Simulation summary

LAK with a full core hole on r²SCAN geometries run on In-Ga-Zn oxide (amorphous, 5:1:6 metal atomic ratio), O atom (of those within 4 Å) whose 1s level changes most at an O vacancy (charge 0) (remark: such values missed their lab check; a learned potential made the glass; some sites may ionize in a larger cell; some sites include a lasting rearrangement of the glass) finished: average shift in the center of gravity of the O K-edge absorption spectrum relative to the same atom without the defect (15 sites) = 0.01 eV, shift in the center of gravity of the O K-edge absorption spectrum relative to the same atom in the defect-free structure, lowest value among 15 sites = -0.41 eV, highest value over 15 sites of the oxygen K-edge X-ray absorption centroid shift, referenced to the same atom without the defect = 0.27 eV, standard deviation (1σ) of the O K-edge absorption centroid shift over 15 sites = 0.17 eV